DFT results

formula; system; method; remark; result
dissociation of adsorbed CH3CH2OH into adsorbed CH3CH2O and H on CH2CHCH2-precovered Ir(111) (2.9 CH2CHCH2 per nm²); 1.03 nm² surface supercell; RPBE//rev-vdW-DF2; the reactant is unbound in this method, so this means little; forward barrier Ea,fwd, referenced to the adsorbed reactant 1.17 eV
AlH3(N(CH3)3)(a) → AlH2(N(CH3)3)(a) + H(a) over Mo (110) at an Al precoverage of 14.3 per nm²; 1.12 nm² surface supercell; rev-vdW-DF2; this method missed its lab check on clean surfaces' barriers; "forward barrier Ea,fwd, referenced to the adsorbed reactant 0.34 eV; transition-state energy referenced to the vapour-phase reactant -1.36 eV; ΔΔE_TS (covered − clean, each vs. gas phase) 2.10 eV"